Computed values

DFT (PBEsol) gives triclinic Sn₆NiPd (P1̄) a volume of 23.4 Å³ per atom.